Calculated properties

Task: estimate the HSE06+D3(BJ) result for As5P3 [P1, no. 1] (remark: doubtful: it includes the strain energy of another functional's geometry).
Answer: energy of mixing from P and As in the Cmce structure 41.03 meV/atom